Computed values

gas-phase dissociation AlMe3(OH2) → AlMe2(OH2) + CH3 by r2SCAN-D4//ωB97X-D3(BJ) (remark: not checked against measurements) => 0 K bond dissociation energy 3.38 eV
the gas-phase dissociation C6H5F → Ph + F, parent molecule: fluorobenzene by CCSD(T)//ωB97X-D3(BJ) (remark: not checked against measurements) => 0 K bond dissociation energy 5.41 eV
the gas-phase dissociation InMeEt → InEt + CH3 by B2GP-PLYP-D3(BJ)//ωB97X-D3(BJ) (remark: not checked against measurements) => 0 K bond dissociation energy 1.05 eV
gas-phase dissociation SnMe3(CH2Ph) → SnMe2(CH2Ph) + CH3 by ωB97M-V//ωB97X-D3(BJ) (remark: not checked against measurements) => 0 K bond dissociation energy 2.95 eV